Simulation summary

Within r2SCAN+rVV10, the reaction MoOF4 → MoOF3* + F* on amorphous HfO2 surface bearing 6.7 OH groups per nm² (1.19 nm² cell) (remark: this method missed its lab check on barriers; a higher saddle may lie on the way; one patch of a glass that a learned potential made; other bonds change too) is found to have a ΔE‡ relative to the separated reactants of -1.47 eV.

A Mn_Si center in beta-silicon nitride (charge +1, spin 1, about Cs symmetry, nucleus: N with 1 Mn at 1.77 Å and 2 Si at 1.77 Å, 1.77 Å from the atom with the most spin) was studied in r2SCAN on HSE06 geometries, where its ¹⁴N quadrupole coupling constant e²qQ/h equals -1.40 MHz and its site spin magnetisation (Voronoi-cell integration) equals 0.037 electrons.

Within r2SCAN, the Σ59 (7-13)[11-2] symmetric tilt grain boundary in fluorite NiSi2 (remark: not checked against measurements) is found to have a work of separation (W_sep) of 1.82 J/m².

Within LAK on r2SCAN geometries, an O atom (neighbours Ga at 1.87 Å (which has 4 O), Ga at 2.04 Å (4 O), In at 2.16 Å (4 O); 1.81 Å from the defect) at an O vacancy (charge +2; the missing O was bonded to 3 In and 1 Ga; nearest metals Ga at 2.1 Å, In at 2.3 Å, In at 2.6 Å, In at 2.6 Å and Ga at 3.3 Å) in amorphous InGaZnO4 of low density (5.53 g/cm³) (remark: such values missed their lab check; a learned potential made the glass; includes a lasting rearrangement of the glass) is found to have a ¹⁷O NMR quadrupolar coupling parameter C_Q of 5.94 MHz and a quadrupolar asymmetry of 0.45.

Within r2SCAN+rVV10, polar Pca2₁ Hf0.5Zr0.5O2 containing Y on 6.25% of cation sites together with compensating O-site vacancies on 1.56% of O sites ((001) film at -2% biaxial strain, one quasi-random Hf15Zr15Y2O63 cell, uniform polarization reversal with the polar and spacer layers swapping roles) is found to have a volume per cation at the transition state of 32.92 Å3 and a theoretical E_gap (at the transition state) of 4.1 eV.

Within PBEsol, the perovskite phase of CaZrO3 ((001) film at 0% biaxial strain, space group Pnma, pseudocubic axes a ≤ b) (remark: not checked against measurements) is found to have an a of 3.991 Å, a unit cell parameter b of 3.991 Å, a c lattice parameter of 3.994 Å, a volume per formula unit of 63.58 Å3, a mean interoctahedral B–X–B bond angle of 144.9 degrees and a maximum deviation of the cell angles from 90° of 2.0 degrees.

Within RPBE on r2SCAN geometries, a recoiling O atom in MgO (Fm-3m) (bonded to 6 Mg, 184-atom cell at 0 K, kicked along [-0.38 0.53 1], 33° from pointing at a bonded neighbour, on a line that passes 1.1 Å from the Mg atom 1.8 Å ahead, one trajectory after a recoil of 35.7 eV) (remark: not checked against measurements) is found to have a max. PE over trajectory frames (perfect lattice taken as zero) of 27.53 eV.

An In atom (neighbours O at 2.03, 2.04, 2.08, 2.24 and 2.30 Å; nearest metal Zn at 3.01 Å; 5.35 Å from the defect) at an O vacancy (charge +1; the missing O was bonded to 1 In, 1 Ga and 2 Zn; nearest metals Ga at 1.9 Å, Zn at 2.0 Å, Zn at 2.4 Å, In at 2.6 Å and In at 3.4 Å) in amorphous In-Ga-Zn oxide (In:Ga:Zn = 3:1:2) was studied in LAK on r2SCAN geometries (remark: a learned potential made the glass; this form is never the stable one in HSE06), where its s-like net spin within the atom's PAW radius equals 0.002 electrons, its p-electron spin moment of the atom within its PAW sphere equals 0.001 electrons and its d spin density integrated over the atom's PAW sphere equals 0.000 electrons.

Within transition-state theory on optB88-vdW//r2SCAN+rVV10, the reaction Hf(NO3)4 → HfN4O12* (with its ring open) at a full inhibitor layer of aniline (bound by aniline → C6H6N* + ½ H2; 1.9 per nm²), less one molecule per cell, on Ru (0001), bare (1.57 nm² cell, gas at 10 Pa) (remark: not checked against measurements; from a constrained structure, not a true saddle; other bonds change too; with estimated vibrations) is found to have a log10(k_−1/s⁻¹) for the reverse step at 250 °C of -19.8.

Within ωB97M(2)//PBE0-D3(BJ), the gas-phase reaction InMeF2 → InF2 + Me (remark: not checked against measurements) is found to have a BDE at 298 K of 270.3 kJ mol⁻¹.

Vanadium on the Al site in α-alumina (with the pure elements as reservoirs) was studied in r2SCAN with HSE06 band edges (remark: not checked against measurements), where its midgap formation energy equals 2.15 eV and its most stable charge state with the Fermi level at midgap equals 0.00 e.

The reaction O-SiMe3* + O3 → O-SiMe2(CH2-OOOH)* (oxidant's insertion; following O-H* + SiMe3(NMe2) → O-SiMe3* + HNMe2; the grafted Si is bonded to one O of the surface) on α-cristobalite SiO2(101) with single silanols (one OH per surface Si) at 4.9 per nm² (1.63 nm² cell) was studied in transition-state theory on r2SCAN+rVV10 (remark: not checked against measurements; a spin crossing wasn't calculated; one determinant describes ozone poorly), where its lg(r/s⁻¹) per free surface site, gas → TS, 1 Torr, 100 °C equals -0.2, its lg(r/s⁻¹) per free surface site, gas → TS, 1 Torr, 200 °C equals 0.4, its lg(r/s⁻¹) per free surface site, gas → TS, 1 Torr, 300 °C equals 0.8, its lg(r/s⁻¹) per free surface site, gas → TS, 1 Torr, 400 °C equals 1.1, its base-10 logarithm of the rate constant (s⁻¹) at 100 °C, with the adsorbed state as the initial state equals 5.6 and its base-10 logarithm of the rate constant (s⁻¹) at 200 °C, with the adsorbed state as the initial state equals 7.0.